First-principles data

HgZn4SSe4 in R3m was studied in r2SCAN (remark: doubtful), where its mean lattice thermal conductivity at 300 K equals 1.874 W/(m K), its lattice thermal conductivity across the c axis at 300 K equals 2.506 W/(m K) and its mean lattice thermal conductivity at 300 K with a single isotope of each element equals 1.931 W/(m K).